Computed values

crystal  space group  theory  result
LaZrCu10  Pmmm  DFT (r2SCAN)  CIELAB lightness L* 79; CIELAB red-green coordinate a* 3; CIELAB b* (+ yellow, − blue) 5; chroma (C*ab) 6
Tl₂Ba₂O₅  Pnma, no. 62  DFT (r2SCAN)  E_hull 0.0 meV per atom; E_coh per atom 4.26 eV/atom; calculated density 7.67 g/cm³; heat of formation with spin-orbit effects included -1.754 eV/atom